Simulation summary

We ran r2SCAN on FeCuGa (21-30) (space group P6_3/mmc, No. 194) and found that its specific surface energy is 1.71 J m⁻². We ran r2SCAN on Au2NbSbO6 (110) (space group C2/m, No. 12) and found that its specific surface energy is 0.65 J m⁻². When the (301) surface of TlAg2AsS4 (space group I-42m) is calculated with r2SCAN, the specific surface energy is 0.23 J m⁻². When the (101) surface of KTlBr4 (space group Pnma) is calculated with r2SCAN+rVV10, the specific surface energy is 0.14 J m⁻². We ran r2SCAN on NaBa2B17C (40-1) (space group Cm, No. 8) (remark: may be polar) and found that its specific surface energy is 1.86 J m⁻². When Na2Mn2GaTe5 (201) (space group C2, No. 5) is calculated with r2SCAN, the specific surface energy is 0.26 J m⁻². We ran r2SCAN on the (112) surface of Mn2Ti7Nb2N9 (space group I4/mmm) and found that its specific surface energy is 1.54 J m⁻². We ran PBEsol on Nb2Fe (211) (space group I4/mmm, No. 139) and found that its specific surface energy is 2.64 J m⁻².